Computed values

Crystal & Space group & Case & Method & Remark & Result \\
\hline
ZrGe₂O₆ & C2/c & scandium on the zirconium site (Sc_Zr), 1 out of 4 & HSEsol & - & total magnetic moment per cell 1 μ_B \\
CdRb₂Se₂O₆ & R-3m & phosphorus on the oxygen site (P_O), 1 out of 24 & r²SCAN+D4 & - & total magnetic moment per cell 1 μ_B; maximum spin magnetic moment on a single atom 0.432 μ_B \\
CsClF2 & Pnnm & neutral F vacancy, 32-atom cell & GGA-PBEsol & - & total magnetic moment per cell 1 μ_B; maximum spin magnetic moment on a single atom 0.450 μ_B \\
Al₅GaP₅As & P3m1 & neutral missing phosphorus atom (V_P) (site 5 of 5), supercell size: 48 atoms & HLE16 & doubtful & total magnetic moment per cell 1.002 μ_B \\
Ba4SrTe5 & R-3m & As substituting for Te (site 2 of 3), 1 in 20 & WC & - & total magnetic moment per cell 0.999 μ_B; maximum spin magnetic moment on a single atom 0.556 μ_B \\
FeSr₂O₃F & I4mm & neutral missing strontium atom (V_Sr) (next to 4 F and 5 O), supercell size: 28 atoms & GGA-PBEsol & - & total magnetic moment per cell 2 μ_B; maximum spin magnetic moment on a single atom 3.413 μ_B \\
Al₂Ga₃N₄P & Cm & mercury on the aluminum site (Hg_Al) (site 1 of 2), 1 out of 6 & r²SCAN & doubtful & total magnetic moment per cell 0.333 μ_B; maximum spin magnetic moment on a single atom 0.069 μ_B \\
CaO & - & tellurium on the calcium site (Te_Ca), 1 out of 16 & GGA-PBEsol & doubtful: the run may have ended in a false, metastable or unconverged electronic or spin state & total magnetic moment per cell 2 μ_B; maximum spin magnetic moment on a single atom 0.492 μ_B \\
RbNaMg2Bi2 & P4mm & neutral Na vacancy, 24-atom cell & DD-r²SCANH & doubtful & total magnetic moment per cell 1 μ_B \\
MnBiVO5 & P1 & Ag substituting for Mn, 1 in 4 & PBEsol+U & - & total magnetic moment per cell 4.001 μ_B; maximum spin magnetic moment on a single atom 4.634 μ_B \\
glaserite-type LuRb₃P₂O₈ & - & neutral missing phosphorus atom (V_P), supercell size: 42 atoms & GGA-PBEsol & - & total magnetic moment per cell 1 μ_B; maximum spin magnetic moment on a single atom 0.290 μ_B \\
ordered Sr₁.₂₅Ca₀.₇₅Si & Pm & neutral missing strontium atom (V_Sr) (site 1 of 5), supercell size: 24 atoms & TASK & - & total magnetic moment per cell 2 μ_B \\
ZnTe & - & rhodium on the zinc site (Rh_Zn), 1 out of 16 & rMS-RPBEl & - & total magnetic moment per cell 3.003 μ_B; maximum spin magnetic moment on a single atom 1.480 μ_B \\
stannite Cu2ZnSiTe4 & I-42m & Zr substituting for Zn, 1 in 5 & TM & - & total magnetic moment per cell 0.000 μ_B; maximum spin magnetic moment on a single atom 0.004 μ_B \\
BaGa4O7 & Pmn21 & Cd substituting for Ga (site 1 of 2), 1 in 16 & AM05 & - & total magnetic moment per cell 1 μ_B; maximum spin magnetic moment on a single atom 0.585 μ_B \\
Ba2YInSe5 & P21 & Bi substituting for Se (next to 1 Y), 1 in 20 & r²SCAN+D3(BJ)-ATM & - & total magnetic moment per cell 1 μ_B; maximum spin magnetic moment on a single atom 0.406 μ_B \\
MnCO₃ & P2/c & tin on the carbon site (Sn_C), 1 out of 6 & r²SCAN+rVV10 & not the ground state & total magnetic moment per cell 30 μ_B; maximum spin magnetic moment on a single atom 4.359 μ_B \\
beta-MoMgO₄ & C2/m & silicon on the magnesium site (Si_Mg) (site 2 of 2), 1 out of 4 & BLYP & doubtful & total magnetic moment per cell 0.262 μ_B; maximum spin magnetic moment on a single atom 0.173 μ_B \\
SiO₂ & Pnnm & gallium on the silicon site (Ga_Si), 1 out of 16 & r²SCAN+D3(BJ)-ATM & - & total magnetic moment per cell 1 μ_B; maximum spin magnetic moment on a single atom 0.399 μ_B \\
InNH₅OF₄ & P-1 & neutral missing hydrogen atom (V_H) (site 2 of 5), supercell size: 24 atoms & TASK & - & total magnetic moment per cell 0.999 μ_B; maximum spin magnetic moment on a single atom 0.811 μ_B \\
Ca₅P₃H & P6₃/mcm & neutral missing hydrogen atom (V_H), supercell size: 36 atoms & DFT-LDA & - & total magnetic moment per cell 0.923 μ_B; maximum spin magnetic moment on a single atom 0.058 μ_B \\
InGa3Al2N6 & C2 & Si substituting for N (site 1 of 3), 1 in 18 & AK13 & - & total magnetic moment per cell 0.996 μ_B; maximum spin magnetic moment on a single atom 0.220 μ_B \\
BeHgZnS3 & Imm2 & As substituting for S (next to 2 Be), 1 in 15 & GGA-PBEsol & - & total magnetic moment per cell 0.992 μ_B; maximum spin magnetic moment on a single atom 0.178 μ_B \\
AlTl₂NaF₆ & Fm-3m & mercury on the thallium site (Hg_Tl), 1 out of 8 & GGA-PBEsol & - & total magnetic moment per cell 1 μ_B; maximum spin magnetic moment on a single atom 0.522 μ_B \\